FeLiP (#129), element: Fe
functional: r²SCAN+rVV10, contact part
contact hyperfine field at Fe: 14.1 T

Ba2AuH2 (I4/mmm)
functional: DFT (r2SCAN)
volume: 25.0 Å³ per atom

Sb2SiS4F4 (#5)
functional: r²SCAN+rVV10
calculated Kane energy of the transition across the least direct gap: 1.11 eV

SrTl3Cl5 (#8)
functional: r²SCAN+rVV10
remark: without LO-TO splitting
highest zone-center phonon: 185 cm⁻¹

ZrScS2 (#194)
functional: DFT (r2SCAN)
formation energy: -1.92 eV per atom

ScAuGe (P63mc)
functional: DFT (r2SCAN)
spin polarisation of the current, negative for the minority spin: 0.0 %
lowest plasma frequency of any direction: 0.84 eV
highest plasma frequency of any direction: 1.34 eV
resistivity times mean free path: 151.0 10⁻¹⁶ Ω m²
resistivity times mean free path, along the best axis: 146.2 10⁻¹⁶ Ω m²
resistivity times mean free path, along the worst axis: 161.8 10⁻¹⁶ Ω m²

InF (indium monofluoride) (#57)
functional: DFT (r2SCAN)
density: 5.58 g/cm³
energy above competing phases: 30 meV/atom
cohesive energy: 3.48 eV/atom

GaCa2SiC6 (#160)
functional: DFT (r2SCAN)
magnetic moment: 0.00 μB per atom

BiAuAs6P8 (#62)
functional: DFT (r2SCAN)
volume: 24.4 Å³ per atom

AlIr2Sc (#225), wavelength: 633, thickness: 10
functional: DFT-PBEsol
least plasma energy over polarisations: 1.81 eV
ratio of the second-greatest to the greatest of the three principal plasma energies: 1
reflectance at 633 nm: 65 %
plasmonic quality −ε1/ε2 at 633 nm: 0.34
lightness L*: 80
redness a*: 0.00

Li2Tl2SiO4 (C2), gap: G0W0, wavelength: 589, thickness: 500
functional: an independent-particle absorption spectrum (r²SCAN, shifted to G0W0's gap)
calculated height of the onset of absorption above the band gap: 0.42 eV
refractive index at 589 nm: 1.97
birefringence at 589 nm: 0.099

AcNaSb2Te (#129)
functional: r²SCAN+rVV10
width of the hyperbolic range of photon energy: 1.44 eV
chroma C*: 25
lightness L*: 74
redness a*: 0.00
yellowness b*: 25
least plasma energy over polarisations: 0.93 eV